Calculated properties

DFT (PBE) predicts that FeGeSi (Ima2) has a longest Ge bond length in the first coordination shell of 2.525 Å. DFT (PBEsol) gives HgPbSeTe (P4/mmm) (pressurized to 2 GPa) an electronic DOS in a window of about ±0.2 eV centered on the Fermi energy of 0.266 states/eV per atom and an average Fermi velocity of 6.988 10⁵ m/s.